Calculated properties

At the r2SCAN+rVV10 level, a Cl atom (bonded to 2 In of the surface) of reacted SiMe3Cl (split into C3H9Si (on O) and Cl (on In)) on hydroxylated bixbyite In2O3(111), with 3.4 bridging OH per nm² (coverage 0.56 per nm²) (remark: other products may be lower) shows a shortest Cl–In_surf bond distance of 2.63 Å, a longest Cl–In(surf) bond length of 2.83 Å and a z − z(top heavy atom of the adsorbate-free surface) of 0.5 Å.